Formula & Symmetry & Case & Functional & N(E) within ~0.2 eV of E_F [states/eV per atom] \\
\hline
ZrAgAl & P63/mmc & (11-20) surface, 9.1 Å film & r2SCAN meta-GGA & 0.967 \\